DFT results

| Formula | System | Theory | Remark | Result |
|---|---|---|---|---|
| the reaction (CH3)2NNH2* → N(CH3)2* + NH2* on Mo(110) precovered with 2.3 (Cp) per nm² | 1.75 nm² cell | harmonic transition-state theory on optB88-vdW//rev-vdW-DF2 | the same calculation in rev-vdW-DF2 missed its lab check on clean surfaces' barriers; may be too fast, as any rise to the separated fragments isn't counted | log10 of the forward rate constant in s⁻¹ (200 °C) 11.9; log10 of the forward rate constant in s⁻¹ (300 °C) 12.2; log10 of the forward rate constant in s⁻¹ (400 °C) 12.4 |
| the reaction Rh(CH2CHCHCH2)(Cp)* → Rh(CH2CHCCH2)(Cp)* + H* on Rh(211) precovered with 1.7 (Cp) per nm² | 1.78 nm² cell | harmonic transition-state theory on rev-vdW-DF2 | this method missed its lab check on clean surfaces' barriers; the layer rearranges into a higher form than its reference, and a lower one may exist; the search may have missed a lower arrangement of the layer; may be too fast, as any rise to the separated fragments isn't counted | log10 of the forward rate constant in s⁻¹ (200 °C) 7.3; log10 of the forward rate constant in s⁻¹ (300 °C) 8.2; log10 of the forward rate constant in s⁻¹ (400 °C) 8.8; log10 of the reaction probability per collision from the gas (300 °C, if the layer doesn't block it) 0.0 |
| step CH3CH(CH3)OH* → CH3CH(CH3)O* + H* on TMM-precovered Ru(0001) (2.9 TMM/nm²) | 1.02 nm² cell, tmm: trimethylenemethane | harmonic transition-state theory on optB88-vdW//rev-vdW-DF2 | the same calculation in rev-vdW-DF2 missed its lab check on clean surfaces' barriers; may be too fast, as any rise to the separated fragments isn't counted | log10 of the forward rate constant in s⁻¹ (200 °C) 1.8; log10 of the forward rate constant in s⁻¹ (300 °C) 3.4; log10 of the forward rate constant in s⁻¹ (400 °C) 4.5; log10 of the reaction probability per collision from the gas (300 °C, if the layer doesn't block it) -8.6 |
| the reaction NH3* + O* → NH2* + OH* on Al/Cu-terminated θ-CuAl2(101) | - | harmonic transition-state theory on RPBE//rev-vdW-DF2 | the surface itself rearranges | log10 of the forward rate constant in s⁻¹ (200 °C, per site at unit coverages) 5.0; log10 of the forward rate constant in s⁻¹ (300 °C, per site at unit coverages) 6.2; log10 of the forward rate constant in s⁻¹ (400 °C, per site at unit coverages) 7.1; log10 of the backward rate constant in s⁻¹ (300 °C, per site at unit coverages) 7.0 |
| reaction cyclo[C(CH3)(NCH3)N(CH3)SiH]* → SiHC(CH3)(NCH3)2* on Ni/Si-terminated NiSi(010) (axes b < a < c) | - | harmonic transition-state theory on optB88-vdW//rev-vdW-DF2 | the same calculation in rev-vdW-DF2 missed its lab check on barriers | log10 of the forward rate constant in s⁻¹ (200 °C) 10.7; log10 of the forward rate constant in s⁻¹ (300 °C) 11.1; log10 of the forward rate constant in s⁻¹ (400 °C) 11.4; log10 of the backward rate constant in s⁻¹ (300 °C) 9.4 |
| reaction Ir(cod)(Cp)* → Ir(cyclo[CCH2CH2CHCHCH2CH2CH])(Cp)* + H* on Ir(211) precovered with 7.7 CO per nm² | 1.82 nm² cell, cod: 1,5-cyclooctadiene | harmonic transition-state theory on r²SCAN+rVV10//rev-vdW-DF2 | the same calculation in rev-vdW-DF2 missed its lab check on clean surfaces' barriers; may be too fast, as any rise to the separated fragments isn't counted | log10 of the forward rate constant in s⁻¹ (200 °C) 7.5; log10 of the forward rate constant in s⁻¹ (300 °C) 8.5; log10 of the forward rate constant in s⁻¹ (400 °C) 9.1 |
| CH4* dissociation into CH3* and H* on Si-terminated NbSi2(10-12) with 3.9 preadsorbed Cl atoms per nm² | lateral cell area: 1.53 nm² | harmonic transition-state theory on optB88-vdW//rev-vdW-DF2 | the same calculation in rev-vdW-DF2 missed its lab check on clean surfaces' barriers | log10 of the forward rate constant in s⁻¹ (200 °C) -4.3; log10 of the forward rate constant in s⁻¹ (300 °C) -1.9; log10 of the forward rate constant in s⁻¹ (400 °C) -0.1; log10 of the backward rate constant in s⁻¹ (300 °C, per site at unit coverages) -1.3; log10 of the reaction probability per collision from the gas (300 °C, if the layer doesn't block it) -12.8 |
| the reaction Al(C2H5)3Cl* + NiCl* → Al(C2H5)2Cl* + Ni(C2H5)Cl* on Al-terminated NiAl(100) | - | harmonic transition-state theory on r²SCAN+rVV10//rev-vdW-DF2 | the same calculation in rev-vdW-DF2 missed its lab check on barriers; the saddle is only one stage's, and another may be higher; DFT didn't follow the whole path | log10 of the forward rate constant in s⁻¹ (200 °C, per site at unit coverages) 7.8; log10 of the forward rate constant in s⁻¹ (300 °C, per site at unit coverages) 8.6; log10 of the forward rate constant in s⁻¹ (400 °C, per site at unit coverages) 9.1; log10 of the backward rate constant in s⁻¹ (300 °C, per site at unit coverages) 1.2 |
| reaction Ti(N(CH3)2)4* → Ti(CH3NCH2)(N(CH3)2)3* + H* on Si-terminated C54-TiSi2(111) precovered with 8.8 Cl per nm² | lateral cell area: 1.82 nm² | harmonic transition-state theory on rev-vdW-DF2 | this method missed its lab check on clean surfaces' barriers; the surface itself rearranges; an adsorbed state may be short-lived; only a state on top of the layer, and a chemisorbed one may have been missed; the layer has a lower arrangement that the search missed; the layer rearranges into a higher form than its reference, and a lower one may exist; may include a further rebuilding of the surface; may be too fast, as any rise to the separated fragments isn't counted | log10 of the forward rate constant in s⁻¹ (200 °C) -7.4; log10 of the forward rate constant in s⁻¹ (300 °C) -4.6; log10 of the forward rate constant in s⁻¹ (400 °C) -2.6 |
| the reaction Hf(CH3O)(MeCp)2(NH2)* → Hf(CH3O)(MeCp)2* + NH2* on Hf/N-terminated HfN(100) | - | harmonic transition-state theory on r²SCAN+rVV10//rev-vdW-DF2 | the same calculation in rev-vdW-DF2 missed its lab check on barriers | log10 of the forward rate constant in s⁻¹ (200 °C) 6.0; log10 of the forward rate constant in s⁻¹ (300 °C) 7.2; log10 of the forward rate constant in s⁻¹ (400 °C) 8.0; log10 of the backward rate constant in s⁻¹ (300 °C, per site at unit coverages) 11.8 |
| reaction ZrBr* → Zr* + Br* on Al-terminated D023-ZrAl3(110) | - | harmonic transition-state theory on optB88-vdW//rev-vdW-DF2 | the same calculation in rev-vdW-DF2 missed its lab check on barriers | log10 of the forward rate constant in s⁻¹ (200 °C) 0.4; log10 of the forward rate constant in s⁻¹ (300 °C) 2.5; log10 of the forward rate constant in s⁻¹ (400 °C) 4.0; log10 of the backward rate constant in s⁻¹ (300 °C, per site at unit coverages) 9.2 |
| cleavage of SiCl4* into SiCl3* + Cl* on a CoSi2(111) slab terminated by Si and pre-covered by 3.6 CO per nm² | lateral cell area: 1.12 nm² | harmonic transition-state theory on optB88-vdW//rev-vdW-DF2 | the same calculation in rev-vdW-DF2 missed its lab check on clean surfaces' barriers; may be too fast, as any rise to the separated fragments isn't counted | log10 of the forward rate constant in s⁻¹ (200 °C) -0.8; log10 of the forward rate constant in s⁻¹ (300 °C) 1.5; log10 of the forward rate constant in s⁻¹ (400 °C) 3.2; log10 of the reaction probability per collision from the gas (300 °C, if the layer doesn't block it) -9.2 |